1. AlCo₄Nb₃ (space group P4/mmm, No. 123): rev-vdW-DF2+SOC DOS within ~0.2 eV of EF 0.670 states/eV per atom
2. Ni2FeGaN (space group P4/mmm): PBEsol (remark: without LO-TO splitting) highest phonon wavenumber at q = 0 (without LO–TO splitting) 628 cm⁻¹
3. ZnMg₂Ge₂O₇ (space group P4̄2₁m, No. 113): r2SCAN electron effective mass 0.35 m0
4. ZnNa₄As₂ (space group R3̄m, No. 166): HSE12 calculated bandgap energy 1.41 eV
5. CCl₂F₃I (space group Cmce, No. 64): r2SCAN+D3(BJ) hole effective mass (harmonic mean over directions) 1.382 m0
6. Ag₆AsPO₈ (space group R3, No. 146): r2SCAN electron effective mass 0.53 m0
7. Ta₂SiSeTe (space group P3m1, No. 156): RPA@r2SCAN formation energy per atom -0.44 eV atom⁻¹
8. Cd₂SiGeP₃As (space group P1, No. 1): TPSSh calculated bandgap energy 1.79 eV
9. GaInCu₂Pd₄ (space group I4/mmm, No. 139): rev-vdW-DF2 formation energy per atom -0.41 eV atom⁻¹
10. AuAg₃O₆ (space group P1, No. 1): B3LYP calculated bandgap energy 2.03 eV
11. InAu₄Mn₃ (space group I4/mmm, No. 139): PBEsol+DMFT (remark: not the ground state) max. long-lived d moment (PM state) 3.810 μB, max. instantaneous d moment 3.905 μB
12. OsS2I12 (space group C2/m): rVV10 bulk modulus K 13 GPa
13. Pb₂SnSr₃Ba₃Ge₃ (space group C2, No. 5): PBEsol Debye temperature derived from elastic moduli 191.8 K
14. Al₃Ga₂O₈ (space group C2/m, No. 12), under uniaxial strain of -1% in the [100] direction: MACE-MPA-0 (machine-learned potential) strain-induced change in total energy 0.509 meV/atom, tension-positive uniaxial stress -1.604 GPa
15. Co₂TaMg (space group Fm3̄m, No. 225): AM05 (remark: doubtful: the smearing may have much effect on the result) DOS within ~0.2 eV of EF 0.806 states/eV per atom, average Fermi velocity 2.792 10⁵ m/s, spin polarization ratio near the Fermi energy 20.90 %, largest local spin magnetic moment μ_spin 0.355 μB
16. Ta₂SrO₆ (space group P3̄1m, No. 162), -1.2% (101̄0) biaxial strain: MACE-MPA-0+D3(BJ) (machine-learned potential) strain-induced change in total energy 2.291 meV/atom, average in-plane stress (tensile positive) -2.139 GPa